DFT results

WMnRaO6 [#149], external pressure of 6 GPa | HSE06+BSE | electron–hole binding energy of the lowest direct excitonic state: 1.402 eV | spectral position of the lowest-energy bright exciton: 2.254 eV
wolframite TaInO4 [#13], (010) in-plane biaxial strain of +2% | HSE06+BSE | electron–hole binding energy of the lowest direct excitonic state: 0.497 eV | reflectance (589 nm): 14.89 % | 589 nm refractive index: 2.256